Ga3AlAs3Sb (space group Cm) by HSE → theoretical VBM–CBM gap 1.2 eV
MnFe4Pd2Ni3 (space group P4mm), +2.25% uniaxial strain along [100] by GGA-PBE → theoretical VBM–CBM gap 0.0 eV
brannerite-type copper metavanadate (space group C2/m) by r2SCAN+rVV10 (remark: doubtful) → theoretical VBM–CBM gap 0.0 eV
Hf2ZrO6 (space group I4/mmm), at 4 GPa by TASK → theoretical VBM–CBM gap 4.8 eV
HfSSe (space group R3m), on the lattice of MoSSe by LDA → theoretical VBM–CBM gap 0.0 eV
Cd2SSe (space group P3m1), +0.75% uniaxial strain along [0001] by LDA → theoretical VBM–CBM gap 0.4 eV
MoAs2 (molybdenum diarsenide) (space group Pa-3) by GGA-PBEsol → theoretical VBM–CBM gap 0.0 eV; vs expt.: MoAs2 (C2/m): band gap 0 eV (a metal, no gap)
Ga7P2As5 (space group R3m) by LDA → theoretical VBM–CBM gap 0.8 eV